DFT results

When hexagonal Rh2SnBi(11-20) surface [P-6m2] is calculated with r2SCAN, the E_surf is 1.2 J m⁻².